First-principles data

crystal & space group & system & method & result \\
\hline
tetragonal ThUPt$_3$Au & P$\bar{4}$m2 & - & r2SCAN & mean atomic volume 21.0 Å3/atom \\
trigonal Cs$_3$TlV$_2$O$_6$F$_2$ & P$\bar{3}$m1 & - & r2SCAN & mean atomic volume 21.4 Å3/atom \\
HfO2: the (−111) surface of monoclinic HfO2 with 3 F and 3 H added, structure 88b77b & - & - & PBEsol & E − E$_{start}$ -1.45 eV \\
tetragonal ThFe$_2$Si$_2$(001) surface & I4/mmm & spin polarization neglected & PBE & surface formation energy 1.65 J/m^2 \\